crystal & space group & functional & result \\
\hline
CaCoP$_2$O$_7$ & P$\bar{1}$ & r²SCAN+U shifted to the HSE06 gap & refractive index at 589 nm (at 35° from a) 1.69; refractive index at 589 nm (at 29° from c) 1.70; refractive index at 589 nm (at 9° from b) 1.72 \\
CuSbAsO$_6$ & C2/c & r²SCAN shifted to the HSE06 gap & refractive index at 589 nm (at 23° from c) 1.98; refractive index at 589 nm (along b) 1.98; refractive index at 589 nm (at 24° from a) 2.04 \\
Cs$_2$Sb$_4$O$_{11}$ & C2/m & r²SCAN shifted to the HSE06 gap & refractive index at 589 nm (at 21° from c) 1.82; refractive index at 589 nm (along b) 1.83; refractive index at 589 nm (at 27° from a) 1.84 \\
MgAlNpO6 & P-31c & r²SCAN shifted to the HSE06 gap & refractive index at 589 nm (across c) 2.35; refractive index at 589 nm (along c) 2.15 \\
Rb2ThBr4F2 & C2/m & r²SCAN+rVV10 shifted to the HSE06 gap & refractive index at 589 nm (at 49° from c) 1.67; refractive index at 589 nm (at 38° from a) 1.77; refractive index at 589 nm (along b) 1.80 \\
BaHg2F8 & C2 & r²SCAN shifted to the HSE06 gap & refractive index at 589 nm (nearly perpendicular to the ab plane) 1.68; refractive index at 589 nm (along b) 2.01; refractive index at 589 nm (at 4° from a) 2.36 \\
AgMgPdF$_6$ & C2/c & r²SCAN shifted to the HSE06 gap & refractive index at 589 nm (along b) 1.70; refractive index at 589 nm (at 28° from a) 1.98; refractive index at 589 nm (at 29° from c) 2.29 \\
KPuBr$_4$ & C2/m & r²SCAN+rVV10 shifted to the HSE06 gap & refractive index at 589 nm (at 14° from a) 1.71; refractive index at 589 nm (along b) 1.78; refractive index at 589 nm (at 29° from c) 1.78 \\
NaCeAgS$_3$ & P2$_1$/m & r²SCAN shifted to the HSE06 gap & refractive index at 589 nm (at 28° from a) 2.63; refractive index at 589 nm (along b) 2.84; refractive index at 589 nm (at 38° from c) 3.58 \\
Rb$_4$H$_2$IBr & P2/m & r²SCAN+rVV10 shifted to the HSE06 gap & refractive index at 589 nm (along b) 1.68; refractive index at 589 nm (at 3° from a) 1.68; refractive index at 589 nm (nearly perpendicular to the ab plane) 1.70 \\
Bi$_2$TeSe$_2$ & Immm & r²SCAN+rVV10 shifted to the HSE06 gap & refractive index at 589 nm (along a) 6.25; refractive index at 589 nm (along b) 6.93; refractive index at 589 nm (along c) 5.31 \\
C$_{16}$H$_{10}$N$_4$O$_8$Zn$_2$ & P2$_1$/c & r²SCAN+rVV10 shifted to the HSE06 gap & refractive index at 589 nm (at 32° from a) 1.53; refractive index at 589 nm (along b) 1.89; refractive index at 589 nm (at 45° from c) 2.05 \\